At the HSE06 hybrid DFT level, the fluorine-on-oxygen substitutional defect in amorphous indium-gallium-zinc oxide (In:Ga:Zn molar ratio of 1:3:6) (at an O site originally bonded to Zn at 1.93 Å, Zn at 1.98 Å, Zn at 2.00 Å, Zn at 2.11 Å) (remark: a learned potential made the glass; not checked against measurements; one site in one model) shows a Fermi level, counted upwards from the conduction band minimum, at which the ion takes two electrons and parts into a neutral O vacancy and a distant ion (charge +1) of 0.49 eV.
At the HSE06 hybrid DFT level, the chlorine-on-oxygen substitutional defect in amorphous indium-gallium-zinc oxide (In:Ga:Zn molar ratio of 1:3:2) (at an O site originally bonded to Ga at 1.79 Å, Zn at 1.94 Å, Zn at 2.10 Å, In at 2.41 Å) (remark: a learned potential made the glass; not checked against measurements; one site in one model; includes a lasting rearrangement of the glass) shows a Fermi level, counted upwards from the conduction band minimum, at which the ion takes two electrons and parts into a neutral O vacancy and a distant ion (charge +1) of -0.35 eV.
According to r2SCAN meta-GGA, F-doped amorphous In-Ga-O (one F_O, In:Ga = 1:2) (at an O site originally bonded to Ga at 1.88 Å, Ga at 1.91 Å, Ga at 1.95 Å) (remark: a learned potential made the glass; not checked against measurements; one site in one model) has a Fermi level, counted upwards from the conduction band minimum, at which the ion takes two electrons and parts into a neutral O vacancy and a distant ion (charge +1) of 0.84 eV.
At the HSE06 (relaxed in HSE06) level, F-doped amorphous In-Zn-O (one F_O, In:Zn = 5:1) (at an O site originally bonded to Zn at 1.97 Å, Zn at 2.01 Å, In at 2.16 Å, In at 2.18 Å) (remark: a learned potential made the glass; not checked against measurements; one site in one model) shows a Fermi level, counted upwards from the conduction band minimum, at which the ion takes two electrons and parts into a neutral O vacancy and a distant ion (charge +1) of 1.25 eV.
According to DD-PBE0, the fluorine-on-oxygen substitutional defect in amorphous indium-gallium-zinc oxide (In:Ga:Zn molar ratio of 2:3:1) (at an O site originally bonded to Ga at 1.83 Å, In at 2.01 Å, In at 2.33 Å) (remark: a learned potential made the glass; not checked against measurements; one site in one model) has a Fermi level, counted upwards from the conduction band minimum, at which the ion takes two electrons and parts into a neutral O vacancy and a distant ion (charge +1) of -0.57 eV.
At the DD-PBE0 level, the fluorine-on-oxygen substitutional defect in amorphous indium-gallium-zinc oxide (In:Ga:Zn molar ratio of 3:2:1) (at an O site originally bonded to Ga at 1.84 Å, In at 2.08 Å, In at 2.11 Å) (remark: a learned potential made the glass; not checked against measurements; one site in one model) shows a Fermi level, counted upwards from the conduction band minimum, at which the ion takes two electrons and parts into a neutral O vacancy and a distant ion (charge +1) of 0.34 eV.
At the HISS level, F-doped amorphous In-Ga-O (one F_O, In:Ga = 3:1) (mean over sites) (remark: a learned potential made the glass; not checked against measurements; the sites that gave a value needn't be typical; some of the neutral vacancies are shallow in r2SCAN, and may ionise in a larger cell) shows a Fermi level, counted upwards from the conduction band minimum, at which the ion takes two electrons and parts into a neutral O vacancy and a distant ion (charge +1) of 0.65 eV.
At the r2SCAN meta-GGA level, the fluorine-on-oxygen substitutional defect in amorphous indium-gallium-zinc oxide (In:Ga:Zn molar ratio of 1:1:2) (at an O site originally bonded to Ga at 1.86 Å, Ga at 1.88 Å, Zn at 1.99 Å) (remark: a learned potential made the glass; not checked against measurements; one site in one model) shows a Fermi level, counted upwards from the conduction band minimum, at which the ion takes two electrons and parts into a neutral O vacancy and a distant ion (charge +1) of 0.74 eV.
At the r2SCAN meta-GGA level, the fluorine-on-oxygen substitutional defect in amorphous indium-gallium-zinc oxide (In:Ga:Zn molar ratio of 2:1:3) (mean over sites) (remark: a learned potential made the glass; not checked against measurements; some of the neutral vacancies are shallow in r2SCAN, and may ionise in a larger cell) shows a Fermi level, counted upwards from the conduction band minimum, at which the ion takes two electrons and parts into a neutral O vacancy and a distant ion (charge +1) of 0.87 eV.
At the HSE06 hybrid DFT level, the fluorine-on-oxygen substitutional defect in amorphous indium-gallium-zinc oxide (In:Ga:Zn molar ratio of 3:1:1) (at an O site originally bonded to Ga at 1.83 Å, In at 2.07 Å, In at 2.20 Å) (remark: a learned potential made the glass; not checked against measurements; one site in one model) shows a Fermi level, counted upwards from the conduction band minimum, at which the ion takes two electrons and parts into a neutral O vacancy and a distant ion (charge +1) of 0.50 eV.
According to HSE06 (relaxed in HSE06), fluorine incorporated in place of oxygen in the amorphous Ga₂O₃ network (at an O site originally bonded to Ga at 1.83 Å, Ga at 1.91 Å, Ga at 1.92 Å) (remark: a learned potential made the glass; not checked against measurements; one site in one model) has a Fermi level, counted upwards from the conduction band minimum, at which the ion takes two electrons and parts into a neutral O vacancy and a distant ion (charge +1) of -0.29 eV.
At the HSE06 (relaxed in HSE06) level, the fluorine-on-oxygen substitutional defect in amorphous indium-gallium-zinc oxide (In:Ga:Zn molar ratio of 1:1:4) (at an O site originally bonded to Ga at 1.82 Å, Zn at 1.89 Å, Zn at 1.92 Å) (remark: a learned potential made the glass; not checked against measurements; one site in one model) shows a Fermi level, counted upwards from the conduction band minimum, at which the ion takes two electrons and parts into a neutral O vacancy and a distant ion (charge +1) of 0.42 eV.